Computed values

Task: estimate the r²SCAN result for a Ga atom (bonded to 4 O; 3.88 Å from the defect) at an O vacancy (charge 0; the missing O was bonded to 1 In, 1 Ga and 2 Zn; nearest metals Zn at 1.7 Å, In at 1.7 Å, Zn at 1.8 Å, Ga at 2.4 Å and Ga at 3.6 Å) in a-In–Ga–Zn–O with cation ratio In:Ga:Zn = 1:4:1 (remark: such values missed their lab check; a learned potential made the glass).
Answer: quadrupole coupling C_Q of ⁷¹Ga -3.6 MHz and field-gradient asymmetry η 0.80